We ran DFT-PBEsol on Ru3W3P2 in Pm, #6 and found that its mean distance from the W site to its first shell of neighbours is 2.753 Å.